Computed values

We ran r2SCAN on ZnHg2Cd3SbSe5 (P1) (intermediate defect pair) and found that its minimum distance between the two antimony atoms is 2.965 Å.
We ran HISS on Y2C3N6 (C2/m) and found that its calculated largest spacing between adjacent energy levels near the Fermi level is 4.147 eV and its calculated energy of the lowest unoccupied state relative to the highest occupied state is 4.147 eV.
We ran HSE06 on iron-site tin (next to 8 Fe) in Fe11Si5 (Pm-3m) (with 9.09% tin) and found that its DOS within ~0.4 eV of E_F is 0.353 states/eV per atom, its spin polarization near E_F is -39.58 %, its net spin magnetic moment per cell is 25.22 Bohr magnetons and its maximum site-projected spin moment is 3.155 Bohr magnetons.
When a neutral silicon vacancy (site 5 of 5) in GeSi5 (P-6m2) (Si-rich limit, 48-atom supercell) is calculated with BLYP (remark: doubtful: it includes the strain energy of another functional's geometry), the E_f is 2.4 eV.
We ran r2SCAN+SOC on the (11-20) ZnLaSi surface (P-6m2) (16.7 Å thick layer) and found that its DOS within ~0.2 eV of E_F is 0.752 states/eV per atom.
We ran HSE06 on the (001) Cu3Pd8 surface (C2/m) (9.4 Å thick layer) and found that its DOS within ~0.2 eV of E_F is 0.692 states/eV per atom.
When a neutral palladium vacancy in In5PdCa (P4/mmm) (28-site supercell) is calculated with PBEsol, the DOS within ~0.4 eV of E_F is 0.381 states/eV per atom.
We ran r2SCAN on the (100) Cd2Rb3Cl7 surface (I4/mmm) (7.8 Å thick layer) and found that its surface energy σ is 0.2 J/m2.
When titanium-site bismuth in TiLu2MgO6 (P2_1/c) (1 out of 4) is calculated with LDA, the net spin magnetic moment per cell is 1 Bohr magnetons and the maximum site-projected spin moment is 0.189 Bohr magnetons.
When neutral palladium on the copper site (5-fold site) in Cu3PdLa2Ge4 (P-4m2) (30-site supercell) is calculated with PBEsol, the DOS within ~0.4 eV of E_F is 0.442 states/eV per atom.
We ran r2SCAN on a neutral molybdenum vacancy (site 2 of 5) in Mo11W (Immm) (W-rich limit, 24-atom supercell) and found that its E_f is 3.4 eV.
We ran HSE06 on the (100) VSiSb surface (P4/nmm) (7.0 Å thick layer) and found that its calculated energy gap is 0.0 eV.
We ran vdW-DF3-opt2 on the (010) surface of NiCu2Al2 (Cm) (5.3 Å film) and found that its work function is 4.6 eV.
We ran SevenNet-0 (machine-learned potential) on YO (yttrium monoxide) (R-3m) and found that its E_form is -2.9 eV per atom.
We ran MS0 on the (110) Au4Ta surface (I4/mmm) (8.2 Å thick layer) and found that its work function is 4.8 eV.
When a neutral tin vacancy in SnPdPt6 (P4/mmm) (32-atom supercell, referenced to the pure elements) is calculated with PBEsol, the E_f is 2.4 eV.
When the (001) SnHfO4 surface (P2/c) (10.5 Å thick layer) is calculated with r2SCAN, the electron affinity (EA) is 4.0 eV.
We ran r2SCAN on ZrTi2CrN4 (I4/mmm) and found that its a-axis length is 4.350 Å and its c lattice constant is 8.615 Å.
We ran r2SCAN on Hf6B3N2 (C2/m) and found that its DOS within ~0.4 eV of E_F is 0.319 states/eV per atom.
When indium-site mercury (site 2 of 2) in AlIn3Sb4 (I-42m) (1 out of 12) is calculated with r2SCAN, the substitutional energy is 1.0 eV.
When molybdenum-site gold in Chevrel-phase Mo3Te4 (1 out of 12) is calculated with r2SCAN, the calculated energy of the lowest unoccupied state relative to the highest occupied state is 0.000 eV.
When a neutral O vacancy in ScNiNO (Pmmm) (32-atom cell) is calculated with r2SCAN+rVV10, the calculated largest spacing between adjacent energy levels near the Fermi level is 0.538 eV and the calculated energy of the lowest unoccupied state relative to the highest occupied state is 0.538 eV.
When TiMoReS6 (Cm) is calculated with rVV10, the E_form is -1.0 eV per atom.
We ran r2SCAN on Co3GaZr8 (P422) and found that its polycrystalline transverse sound velocity is 1.658 km/s and its elastic Debye temperature θ_D is 210.8 K.
We ran r2SCAN on aluminum-site iron in L21 AlCo2Mn (1 out of 8) and found that its DOS within ~0.4 eV of E_F is 0.729 states/eV per atom, its spin polarization near E_F is 23.84 %, its net spin magnetic moment per cell is 37.52 Bohr magnetons and its maximum site-projected spin moment is 2.970 Bohr magnetons.
When Mg2CoRhSi (Pmc21) is calculated with MACE-MPA-0 (machine-learned potential), the E_form is -0.4 eV per atom.
We ran OFR2 on Cu2RhBa (R3m) (remark: doubtful: it includes the strain energy of another functional's geometry) and found that its E_form is -0.1 eV per atom.
When a neutral silver vacancy (site 1 of 4) in Ag3AsO4 (silver arsenate) (P-1) (32-atom supercell, referenced to the pure elements) is calculated with MACE-MPA-0 (machine-learned potential), the E_f is 0.2 eV.
We ran PBEsol on MnCuGa (P63/mmc) and found that its incompressibility is 133 GPa.
When palladium-site molybdenum in B2 CuPd (Pm-3m) (1 out of 16) is calculated with vdW-DF-C09 (remark: doubtful), the net spin magnetic moment per cell is 0.003 Bohr magnetons and the maximum site-projected spin moment is 0.002 Bohr magnetons.
We ran r2SCAN on Al substituting for Ni in NbNi2 (Fd-3m) (1 in 16) and found that its DOS within ~0.4 eV of E_F is 1.302 states/eV per atom.
We ran r2SCAN+D3(BJ)-ATM on Sc2O2ClBr (Pmm2) and found that its E_form is -3.2 eV per atom.